compound & space group & case & method & hole mass (harmonic mean over directions) [m_e] & energy relative to the unstrained cell [meV/atom] & mean in-plane stress, positive in tension [GPa] \\
\hline
In$_3$Al$_3$PAs$_5$ & P3m1, No. 156 & -3% (0001) biaxial strain & LDA & 0.138 & 20.89 & -4.699 \\